{"compound": "La₂ZnO₄", "space_group": "C2/m, no. 12", "system": "(001) face, outermost layer O, subsurface La", "method": "r2SCAN", "isotropic surface stress f (tensile positive) [N/m]": 0.4}
{"compound": "Ni3Sn-type Mn₃Sn", "system": "dilute Bi dopant", "method": "r2SCAN", "remark": "it replaces Sn", "enthalpy of solution at saturation [eV]": 0.78, "solute misfit volume [Å³ per solute atom]": 6.3}
{"compound": "DyMoO₄Cl", "space_group": "C2/m, no. 12", "system": "Zr(Dy) center", "method": "r²SCAN with HSE06 band edges", "remark": "further charges may be stable", "N_unpaired (excluding 4f, q = +1)": 0.00, "N_unpaired (excluding 4f, q = 0)": 1}
{"compound": "ordered AgAlSe₀.₅S₁.₅", "space_group": "C2, no. 5", "system": "Hᵢ center", "method": "HSE06", "ε(+/−) − Ev [eV]": 1.86, "Ec − ε(+/−) [eV]": 1.05}